{"formula": "Pb₂SnO₄ (lead-tin yellow type I)", "sg": "No. 55", "xc": "r²SCAN", "total magnetic moment per atom [μB per atom]": 0.00}
{"formula": "CoMnO3", "sg": "R-3", "xc": "r²SCAN", "total magnetic moment per atom [μB per atom]": 0.00, "experiment": "saturation moment per atom 0.144 μB (ilmenite, extrapolated to 0 K and infinite field)"}
{"formula": "YbPd3B", "sg": "Pm-3m", "xc": "r²SCAN", "total magnetic moment per atom [μB per atom]": 0.00}
{"formula": "Zn₅Sr", "sg": "No. 62", "xc": "r²SCAN", "total magnetic moment per atom [μB per atom]": 0.00}
{"formula": "Sn₂CaI₆", "sg": "No. 166", "xc": "rev-vdW-DF2", "total magnetic moment per atom [μB per atom]": 0.00}
{"formula": "LaPO4", "sg": "P21/c", "xc": "HSE", "total magnetic moment per atom [μB per atom]": 0.00}
{"formula": "In₂AuMg₄", "sg": "No. 139", "xc": "r²SCAN+rVV10", "total magnetic moment per atom [μB per atom]": 0.00}
{"formula": "InY₄Te₃", "sg": "No. 221", "xc": "r²SCAN+rVV10", "total magnetic moment per atom [μB per atom]": 0.00}